Simulation summary

H2O adsorbed on a full inhibitor layer of chlorotrimethylsilane (bound by SiMe3Cl → SiC3H8Cl* + ½ H2; 2.5 per nm²) on bare (0001) face of ruthenium (slab cell with a surface area of 1.57 nm²) was studied in rev-vdW-DF2//r2SCAN+rVV10 (remark: r2SCAN+rVV10 missed its lab check on layers' densities and losses; includes a rearrangement of the surface; some of the layer's molecules broke further as it was packed), where its energy of molecular adsorption, with negative values meaning bound equals -0.44 eV.
Dimethylbis(methylcyclopentadienyl)hafnium adsorbed on a full inhibitor layer of butanethiol (bound by BuSH → C4H9S* + ½ H2; 6.1 per nm²) on bare (110) face of tungsten (slab cell with a surface area of 1.48 nm²) was studied in optB88-vdW//r2SCAN+rVV10 (remark: not checked against measurements), where its energy of molecular adsorption, with negative values meaning bound equals -0.68 eV.
Within rev-vdW-DF2//r2SCAN+rVV10, Mo(CO)6 adsorbed on a full inhibitor layer of 1-octanethiol (bound by OctSH → C8H17S* + ½ H2; 5.6 per nm²) on TiN (100), bare (slab cell with a surface area of 1.78 nm²) (remark: not checked against measurements) is found to have an energy of molecular adsorption, with negative values meaning bound of -0.25 eV.
Tetrakis(dimethylamido)hafnium adsorbed on a full inhibitor layer of isopropanol (bound by iPrOH → C3H7O* + ½ H2; 3.4 per nm²) on bare Cu(111) (1.48 nm² cell) was studied in rev-vdW-DF2//r2SCAN+rVV10 (remark: not checked against measurements), where its energy of molecular adsorption, with negative values meaning bound equals -0.47 eV.
H2 adsorbed on a-SiO<sub>2</sub> at 4.1 OH nm⁻² with surface-bound O-Ru(EtCp)* from the Ru(EtCp)(pyrrolyl) + O-H* ligand-exchange step with pyrrole elimination (slab cell with a surface area of 1.45 nm²) was studied in HSE06-D3(BJ)//r2SCAN+rVV10 (remark: not checked against measurements; one patch of a glass that a learned potential made; the precursor's own reaction is doubtful; the slab has a lower form), where its energy of molecular adsorption, with negative values meaning bound equals -0.43 eV.
Within r2SCAN+rVV10, Hf(NO3)4 adsorbed on a full inhibitor layer of aniline (bound by aniline + OH* → C6H6N* + H2O; 4.2 per nm²), less one molecule per cell, on a-HfO<sub>2</sub> (6.7 OH/nm²) (slab cell with a surface area of 1.19 nm²) (remark: not checked against measurements; one patch of a glass that a learned potential made) is found to have an energy of molecular adsorption, with negative values meaning bound of -0.82 eV.